Calculations on Ag2TaNbO6 (No. 148) with GGA-PBE yield a hole eff. mass (directional harmonic avg.) of 1.903 mₑ.
Calculations on Na2PtO6 (No. 148) (at 3 GPa) with GGA-PBEsol (remark: doubtful) yield a hole eff. mass (directional harmonic avg.) of 2.312 mₑ.
Calculations on Sn3Ge4Se4Te3 (No. 160) with rev-vdW-DF2 (remark: doubtful: the gap is so narrow that the bands may be inverted) yield a hole eff. mass (directional harmonic avg.) of 0.113 mₑ.
Calculations on Al2Ga2P3As (No. 6) (at 0.5 GPa) with GGA-PBE yield a hole eff. mass (directional harmonic avg.) of 0.289 mₑ.
With GGA-PBEsol, we obtain for dimagnesium diphosphate (Mg2P2O7) (No. 12) (keeping the Mg2As2O7 lattice) (remark: doubtful) a hole eff. mass (directional harmonic avg.) of 2.588 mₑ.
With GGA-PBEsol, we obtain for SrCaHfTiO6 (No. 216) (remark: doubtful) a hole eff. mass (directional harmonic avg.) of 1.176 mₑ.
With DFT-LDA, we obtain for GaAlAsSb (No. 156) (biaxially strained by -2% in the (0001) plane) a hole eff. mass (directional harmonic avg.) of 0.143 mₑ, an energy relative to the unstrained structure of 9.735 meV per atom and an average in-plane stress (tensile positive) of -3.214 GPa.
With PBE+D3(BJ), we obtain for CdI2-type hafnium(IV) selenide (remark: doubtful: the gap is so narrow that the bands may be inverted) a hole eff. mass (directional harmonic avg.) of 0.370 mₑ.
Calculations on Cs2CdPbBr6 (No. 225) (biaxially strained by +1% in the (001) plane) with LAK yield a hole eff. mass (directional harmonic avg.) of 0.540 mₑ.
With r²SCAN, we obtain for SnSi6C7 (No. 160) (biaxially strained by +2% in the (0001) plane) a hole eff. mass (directional harmonic avg.) of 0.619 mₑ, an energy relative to the unstrained structure of 14.36 meV per atom and an average in-plane stress (tensile positive) of 10.07 GPa.
Calculations on Zn2SnGeO6 (C2/m) (-1% uniaxial strain along [001]) with r²SCAN (remark: doubtful) yield a hole eff. mass (directional harmonic avg.) of 1.449 mₑ.
Calculations on orthorhombic ZnSiN2 (Pna21) with mBJ (remark: doubtful) yield a hole eff. mass (directional harmonic avg.) of 1.443 mₑ.
Calculations on Pb2ZrHfO6 (No. 38) with r²SCAN (remark: doubtful) yield a hole eff. mass (directional harmonic avg.) of 0.581 mₑ.
With r²SCAN, we obtain for cubic perovskite caesium cadmium fluoride (biaxially strained by -2.4% in the (001) plane) (remark: doubtful) a hole eff. mass (directional harmonic avg.) of 0.946 mₑ.
Calculations on InGaN2 (No. 156) with GGA-PBE (remark: doubtful: the gap is so narrow that the bands may be inverted) yield a hole eff. mass (directional harmonic avg.) of 0.161 mₑ.
Calculations on SrAl2SnO6 (I-42m) (at 2 GPa) with r²SCAN yield a hole eff. mass (directional harmonic avg.) of 1.262 mₑ.
Calculations on GaAlAs2 (No. 156) (at 0.5 GPa) with GGA-PBE yield a hole eff. mass (directional harmonic avg.) of 0.147 mₑ.
With DFT-LDA, we obtain for W2SSeTe2 (No. 156) (biaxially strained by -1.5% in the (0001) plane) a hole eff. mass (directional harmonic avg.) of 1.035 mₑ, an energy relative to the unstrained structure of 6.832 meV per atom and an average in-plane stress (tensile positive) of -3.506 GPa.
Calculations on lonsdaleite elemental silicon (uniaxial strain ∥ [0001]: +1.6%) with DFT-LDA yield a hole eff. mass (directional harmonic avg.) of 0.264 mₑ, an energy relative to the unstrained structure of 3.146 meV per atom and an axial stress under uniaxial loading (tensile positive) of 3.185 GPa. As measured, unstrained Si (phase not stated) has a hole mass of 0.16 m_e (smallest effective mass).
Calculations on CuNbO3 (R3c) with LDA+U (remark: doubtful) yield a hole eff. mass (directional harmonic avg.) of 4.797 mₑ.
With GGA-PBEsol, we obtain for Na3AsSe4 (P-421c) (+1.5% biaxial strain in the (001) plane) a hole eff. mass (directional harmonic avg.) of 0.739 mₑ, an energy relative to the unstrained structure of 0.911 meV per atom and an average in-plane stress (tensile positive) of 0.612 GPa.
With r²SCAN, we obtain for Zn2InAl3O8 (No. 166) (at 12 GPa) a hole eff. mass (directional harmonic avg.) of 1.735 mₑ.
With GGA-PBE, we obtain for TlGaSTe (No. 6) a hole eff. mass (directional harmonic avg.) of 0.886 mₑ.
With GGA-PBE, we obtain for SnGe3Si2N8 (Pm) (+0.75% uniaxial strain along [100]) a hole eff. mass (directional harmonic avg.) of 1.855 mₑ, an energy relative to the unstrained structure of 0.240 meV per atom and an axial stress under uniaxial loading (tensile positive) of 1.060 GPa.